First-principles data

[DFT-r2SCAN] ordered Hf0.5Zr0.5O2 (space group Pc), Al-on-Hf substitution (Al_Hf), spin magnetic moments of 2 and 1 μB in charge states +1 and 0, respectively (remark: the same atoms are lower as another defect; one charge would lose its carrier to a band; such values missed their lab check): effective phonon energy (charge +1, along the +1/0 configuration coordinate) = 19 meV, relaxation energy (charge 0, from the geometry of charge +1) = 1.12 eV, Huang Rhys factor (charge 0, from the geometry of charge +1) = 29, effective phonon energy (charge 0, along the +1/0 configuration coordinate) = 32 meV, emission width at 0 K (electron capture at charge +1) = 0.50 eV
[DFT-r2SCAN] m-ZrO2, Be-on-Zr substitution (Be_Zr), total magnetic moment 0 μB for q = 0 and 1 μB for q = -1, metastable configuration at q = 0 (remark: it has rearranged away from the named sites; the same atoms are lower as another defect; one charge is never the lowest (negative U); such values missed their lab check): effective phonon energy (charge 0, along the 0/-1 configuration coordinate) = 55 meV, effective phonon energy (charge -1, along the 0/-1 configuration coordinate) = 34 meV